Computed values

| formula | space group | case | functional | remark | ΔE_sub [eV] |
|---|---|---|---|---|---|
| Co3Zn2O8 | P63mc, #186 | Mg_Zn (4-fold site), 1 of 4 replaced | r²SCAN | - | -2.5 |
| Hf6O | P-31c, #163 | P_O, 1 of 6 replaced | r²SCAN | doubtful | 4.1 |
| Ti4C3 | R-3m, #166 | Si_C (6-fold site), 1 of 12 replaced | GGA-PBE | - | 0.4 |
| Nb4WCN4 | P3m1, #156 | S_N (site 2 of 4), 1 of 16 replaced | PET-OMat-S (machine-learned potential) | - | 2.4 |
| ZrSiC2 | R3m | Hf substituting for Zr, 1 in 7 | MACE-MPA-0 (machine-learned potential) | - | -0.3 |
| In3Al2PAs4 | Cm, #8 | Cd_Al (site 2 of 2), 1 of 6 replaced | GGA-PBE | doubtful: it includes the strain energy of another functional's geometry | 1.1 |
| rutile iridium dioxide | - | Ga_Ir, 1 of 8 replaced | PET-OMat-S (machine-learned potential) | - | -2.5 |
| In2SbAs | P-4m2 | Al substituting for In, 1 in 16 | LDA | - | -0.3 |
| ZrSnS2Se2 | Pm, #6 | As_Se (next to 2 Sn and 1 Zr), 1 of 8 replaced | PET-OMat-S+D3(BJ) (machine-learned potential) | - | 1.6 |
| MgZnCl4 | P-4m2 | Li substituting for Mg, 1 in 4 | SevenNet-0+D3(BJ) (machine-learned potential) | - | 2.1 |
| AgCuS | Pnma | Cl substituting for S, 1 in 8 | r²SCAN | - | 0.5 |
| WVS3Se | P3m1 | Cr substituting for V, 1 in 4 | SevenNet-0 (machine-learned potential) | doubtful: it includes the strain energy of another functional's geometry | 0.7 |